Simulation summary

| crystal | functional | remark | Zr-F separation at the saddle point for the dissociating bond [angstrom] | r(Al···F) of the newly forming bond in the transition structure [angstrom] | net Bader charge of the adsorbate at the transition state [e] | zero-point vibrational energy correction to the forward reaction barrier [eV] |
|---|---|---|---|---|---|---|
| elementary step Al(CH3CH(CH2)CH3)2* + ZrF4* → Al(CH3CH(CH2)CH3)2F* + ZrF3* over the Al-terminated D023 ZrAl3(110) slab | rev-vdW-DF2 | the saddle has no imaginary mode on a rigid slab | 2.78 | 1.97 | -1.24 | -0.03 |